Simulation summary

bare Cu(111), reaction Ru(dmpd)2 → Ru(dmpd)* + dmpd* (Ru(dmpd)2 = bis(2,4-dimethylpentadienyl)ruthenium) at a full inhibitor layer of aniline (bound by aniline → C6H6N* + ½ H2; 5.4 per nm²), 1.48 nm² cell
functional: rev-vdW-DF2//r2SCAN+rVV10
remark: not checked against measurements; a surface atom is drawn up, over an unknown barrier; from a constrained structure, not a true saddle
transition-state energy relative to the separated reactants: 2.92 eV
E_a from the adsorbed state: 3.38 eV
E_TS(inhibited) − E_TS(uninhibited), each at its best site: 2.02 eV

pristine Ru(0001), reaction HfCl4 → HfCl3* + Cl* at a full inhibitor layer of 1,3-diisopropylimidazol-2-ylidene (bound by IiPr → C9H15N2* + ½ H2; 1.9 per nm²), less one molecule per cell,, lateral cell area: 1.57 nm²
functional: rev-vdW-DF2//r2SCAN+rVV10
remark: not checked against measurements
transition-state energy relative to the separated reactants: -2.65 eV
E_a from the adsorbed state: 0.09 eV
E_TS(inhibited) − E_TS(uninhibited), each at its best site: -0.33 eV
reaction energy with the products still adsorbed, referenced to the separated reactants: -2.73 eV

Co native oxide surface model: wurtzite CoO(0001), 5.7 OH/nm², all bridging, reaction O-[C6H11]* + Hf(NMe2)4 → O-Hf(NMe2)3* + [C6H11]NMe2* (Hf(NMe2)4 = tetrakis(dimethylamido)hafnium) at a full inhibitor layer of 3-hexyne (bound by hexyne + H* → C6H11*; 2.8 per nm²), lateral cell area: 1.40 nm²
functional: r2SCAN+rVV10
remark: not checked against measurements; from a constrained structure, not a true saddle; other bonds change too
transition-state energy relative to the separated reactants: 3.09 eV
E_a from the adsorbed state: 3.70 eV

clean (100)-oriented TiN surface, reaction Ru(tmm)(CO)3 → Ru(tmm)(CO)2* + CO* (Ru(tmm)(CO)3 = tricarbonyl(trimethylenemethane)ruthenium) at a full inhibitor layer of diethyl sulfide (bound by Et2S → C2H5S* + C2H5*; 2.2 per nm²), lateral cell area: 1.78 nm²
functional: rev-vdW-DF2//r2SCAN+rVV10
remark: not checked against measurements; a higher saddle may lie on the way; an unconfirmed saddle; other bonds change too
transition-state energy relative to the separated reactants: 1.27 eV
E_TS(inhibited) − E_TS(uninhibited), each at its best site: 1.57 eV